Calculations on GaIn2Sb3 (No. 9) (-1% biaxial strain in the (010) plane) with DFT (PBE) yield an energy relative to the unstrained cell of 1.685 meV/atom and a mean in-plane stress, positive in tension of -0.795 GPa.